Computed values

DFT (PBE) predicts that Na3CuI4 (R-3m) has a mean atomic volume of 31.5 Å³/atom.
PBE0 gives O2PbSeZr (P4/mmm) (P = 6 GPa) a calculated energy band gap of 2.07 eV.
r2SCAN+rVV10 predicts that HfZrTiSe6 (P3m1) (remark: doubtful: it includes the strain energy of another functional's geometry) has a heat of formation of -1.09 eV per atom.
r2SCAN meta-GGA predicts that CrF6Rb2Tl (Fm-3m) has a largest single-site spin moment (m_max) of 2.880 Bohr magnetons.